Calculated properties

reaction Ru(CO)5(g) + 6 AlH3(N(CH3)3)(g) → RuAl6(s) + 6 N(CH3)3(g) + 5 CO(g) + 9 H2(g) by CCSD(T) with measured sublimation enthalpies and rev-vdW-DF2's formation energy of the solid → reaction enthalpy at 298 K 0.31 eV
reaction Ti(CH3)2Cp2(g) + 2 SiH4(g) → TiSi2(s) + 6 C2H4(g) by ωB97M-V with measured sublimation enthalpies and rev-vdW-DF2's formation energy of the solid (remark: this method missed its lab check) → reaction enthalpy at 298 K 0.19 eV
reaction Rh(Me-amd)(CO)2(g) + 4 H2O(g) → Rh(s) + 2 CO2(g) + 2 HCN(g) + 2 CO(g) + 15/2 H2(g), Me-amd: N,N'-dimethylacetamidinate by CCSD(T) with measured sublimation enthalpies → reaction enthalpy at 298 K 4.72 eV
the reaction Mo(PhMe)2(g) + 28 N2O(g) → Mo(s) + 14 CO2(g) + 8 H2(g) + 28 N2(g) by ωB97M-V with measured sublimation enthalpies (remark: this method missed its lab check) → reaction enthalpy at 298 K -84.57 eV